First-principles data

Al<sub>2</sub>Ga<sub>2</sub>HgMgS<sub>6</sub>Se<sub>2</sub> in P1 | r2SCAN | average distance between Mg and its 4 nearest neighbours 2.497 Å
Al<sub>2</sub>Ga<sub>2</sub>MgO<sub>8</sub>Zn in Imm2 | PBEsol | average distance between Mg and its 4 nearest neighbours 1.960 Å
CdMg5O6 in Cm | r2SCAN | average distance between Mg and its 4 nearest neighbours 1.983 Å
MgZnGaPN4 in Pc | HSE06 | average distance between Mg and its 4 nearest neighbours 2.055 Å | average distance between Zn and its 4 nearest neighbours 2.031 Å
MgBeHg4S6 in Cm | r2SCAN | average distance between Mg and its 4 nearest neighbours 2.426 Å | average distance between Be and its 4 nearest neighbours 2.138 Å